Ge2O6Zr (P-31m, #162), strained +2.25% in shear between [11-20] and [0001] | WC | calculated band gap: 3.5 eV
beta-Ge3N4 (P63/m), -3% biaxial strain in the (10-10) plane | GW (G0W0 from r2SCAN) | calculated band gap: 4.3 eV